(101) surface of α-cristobalite SiO2 with 4.9 Q³ silanols/nm², band of the bend of OH bonded to Si (mixed with the Si-O stretch of OH bonded to Si; motion of the slab's own bonds; 2 modes per cell) at the reacting site before the step O-H* + SiMe3(OEt) → O-SiMe2(OEt)* + CH4, 1.6 nm² cell by DFT (PBEsol) (remark: not checked against measurements; rough, from few k-points) -> infrared intensity per cell, sum of the two in-plane polarizations 190 km/mol